First-principles data

compound	case	method	remark	isotropic ¹⁷⁷Hf hyperfine coupling a [MHz]	axial ¹⁷⁷Hf hyperfine coupling b (A∥ = a + 2b) [MHz]
monoclinic HfO2	Mo_{i} defect, charge -1, spin 1/2, about C1 symmetry, nucleus: Hf with 7 O at 2.04 to 2.25 Å, 5.28 Å from the atom with the most spin	PBEsol on HSE06 geometries	hardly checked against measurements for such a metal; the isotropic part lacks core polarization	6.83	0.83